| Crystal | Space group | Method | Permittivity at 633 nm (ε1) | Permittivity at 633 nm (ε2) |
|---|---|---|---|---|
| Ca2YZn2 | P4/mbm | r2SCAN | -11 | 15 |
| monoclinic Sc3Pt7Si4 | C2/m | r2SCAN | 6.4 | 19 |
| monoclinic La4SnBi2Se | P2/m | r2SCAN+rVV10 | 6.9 | 8.8 |
| hexagonal ThCd2 | P6/mmm | r2SCAN | -15 | 31 |
| monoclinic Bi3Te2Se2 | C2/m | r2SCAN+rVV10 | 21 | 22 |
| tetragonal Pd12GaSn3 | P4/mmm | r2SCAN | -9.3 | 34 |
| tetragonal Ti2IrPt | P4/mmm | r2SCAN | 4.2 | 34 |
| cubic DyGa3 | Pm-3m | r2SCAN | -12 | 35 |